[r2SCAN+rVV10] BiSbTe3 (#10), manganese at an interstitial site, an ordered alloy (remark: a lower state may be missing): N_unpaired (q = +2) = 5, Mn site-projected magnetic moment inside the PAW augmentation sphere, defect charge +2 = 4.29 Bohr magnetons
[DFT-r2SCAN] luzonite Ga0.75Al0.25As (#215), substitutional strontium impurity at the gallium site, an ordered alloy: N_unpaired (q = 0) = 1, N_unpaired (q = -1) = 0.0
[DFT-r2SCAN] ordered AlSb0.125As0.875 (#216), substitutional silicon impurity at the antimony site, an ordered alloy: N_unpaired (q = 0) = 1, N_unpaired (q = -1) = 0.0, Si site-projected magnetic moment inside the PAW augmentation sphere, defect charge 0 = 0.09 Bohr magnetons
[r2SCAN+rVV10] 2H-MoTe2 (#194), silver at an interstitial site (remark: the spin is unsure; a lower state may be missing): N_unpaired (q = +1) = 0.0, N_unpaired (q = 0) = 1, Ag site-projected magnetic moment inside the PAW augmentation sphere, defect charge 0 = 0.06 Bohr magnetons
[DFT-r2SCAN] ordered Mg0.25Zn0.75Se (#215), substitutional silicon impurity at the selenium site, an ordered alloy (remark: the spin is unsure): N_unpaired (q = +4) = 0.0, N_unpaired (q = +2) = 0.0, N_unpaired (q = +1) = 1, N_unpaired (q = -1) = 1, N_unpaired (q = -2) = 0.0, Si site-projected magnetic moment inside the PAW augmentation sphere, defect charge +1 = 0.19 Bohr magnetons
[DFT-r2SCAN] Aurivillius-phase SrBi2Ta2O9 (Cmc21), Zn on Bi's site: N_unpaired (q = +3) = 0.0, N_unpaired (q = +2) = 1, N_unpaired (q = -1) = 0.0, Zn site-projected magnetic moment inside the PAW augmentation sphere, defect charge +2 = 0.01 Bohr magnetons
[DFT-r2SCAN] ordered In0.25Al0.75As (#215), substitutional zirconium impurity at the indium site, an ordered alloy: N_unpaired (q = +1) = 0.0, N_unpaired (q = 0) = 1
[DFT-r2SCAN] GaAl7N8 (Cm), Ca on Al's site, an ordered alloy, on the 2a site with 4 N neighbours at a mean 1.90 Å: N_unpaired (q = 0) = 1, N_unpaired (q = -1) = 0.0
[DFT-r2SCAN] Zn4SeS3 (P-43m), interstitial Ni, an ordered alloy (remark: a lower state may be missing): N_unpaired (q = +2) = 2, N_unpaired (q = +1) = 1, N_unpaired (q = 0) = 0.0, Ni site-projected magnetic moment inside the PAW augmentation sphere, defect charge +2 = 1.38 Bohr magnetons, Ni site-projected magnetic moment inside the PAW augmentation sphere, defect charge +1 = 0.80 Bohr magnetons
[r2SCAN+rVV10] Al2SbAs (P-4m2), interstitial F, an ordered alloy (remark: the spin is unsure; a lower state may be missing): N_unpaired (q = +1) = 0.0, N_unpaired (q = 0) = 1, N_unpaired (q = -1) = 0.0, F site-projected magnetic moment inside the PAW augmentation sphere, defect charge 0 = 0.00 Bohr magnetons
[DFT-r2SCAN] ordered Ga0.75Al0.25P (#215), substitutional lead impurity at the gallium site, an ordered alloy: N_unpaired (q = +1) = 0.0, N_unpaired (q = 0) = 1, N_unpaired (q = -1) = 0.0, Pb site-projected magnetic moment inside the PAW augmentation sphere, defect charge 0 = 0.10 Bohr magnetons
[DFT-r2SCAN] bromellite (BeO), substitutional lead impurity at the beryllium site: N_unpaired (q = +2) = 0.0, N_unpaired (q = +1) = 1, N_unpaired (q = 0) = 0.0, N_unpaired (q = -1) = 1, N_unpaired (q = -2) = 0.0, N_unpaired (q = -4) = 0.0
[r2SCAN+rVV10] ordered Mg0.75Cd0.25Te (#215), substitutional antimony impurity at the cadmium site, an ordered alloy: N_unpaired (q = +2) = 1, N_unpaired (q = +1) = 0.0, N_unpaired (q = 0) = 1, N_unpaired (q = -1) = 0.0, Sb site-projected magnetic moment inside the PAW augmentation sphere, defect charge +2 = 0.06 Bohr magnetons, Sb site-projected magnetic moment inside the PAW augmentation sphere, defect charge 0 = 0.29 Bohr magnetons
[DFT-r2SCAN] zinc-blende ZnSe, substitutional iridium impurity at the zinc site (remark: the spin is unsure): N_unpaired (q = +2) = 1, N_unpaired (q = 0) = 3, N_unpaired (q = -1) = 2, Ir site-projected magnetic moment inside the PAW augmentation sphere, defect charge +2 = 0.55 Bohr magnetons, Ir site-projected magnetic moment inside the PAW augmentation sphere, defect charge 0 = 1.78 Bohr magnetons, Ir site-projected magnetic moment inside the PAW augmentation sphere, defect charge -1 = 1.26 Bohr magnetons
[r2SCAN+rVV10] orthorhombic Sb2Se3, molybdenum at an interstitial site (remark: the spin is unsure; a lower state may be missing): N_unpaired (q = -4) = 0.0, Mo site-projected magnetic moment inside the PAW augmentation sphere, defect charge +5 = 1.01 Bohr magnetons, Mo site-projected magnetic moment inside the PAW augmentation sphere, defect charge +4 = 1.67 Bohr magnetons, Mo site-projected magnetic moment inside the PAW augmentation sphere, defect charge +3 = 2.27 Bohr magnetons, Mo site-projected magnetic moment inside the PAW augmentation sphere, defect charge -2 = 1.47 Bohr magnetons, Mo site-projected magnetic moment inside the PAW augmentation sphere, defect charge -3 = 0.78 Bohr magnetons
[DFT-r2SCAN] t-ZrO2, iron at an interstitial site (remark: a lower state may be missing): N_unpaired (q = -1) = 1